{"compound": "magnesium sulfide", "space_group": "P6_3mc", "system": "started as P63mc", "method": "WC", "remark": "doubtful: it includes the strain energy of another functional's geometry", "total energy with respect to the P42/mnm structure [meV per atom]": -36.80}
{"compound": "beryllium oxide", "space_group": "P6_3/m", "method": "MS-B86bl", "total energy with respect to the P42/mnm structure [meV per atom]": 38.77}
{"compound": "Zr2N", "space_group": "Pnnm", "method": "SevenNet-0 (machine-learned potential)", "total energy with respect to the P42/mnm structure [meV per atom]": -19.21}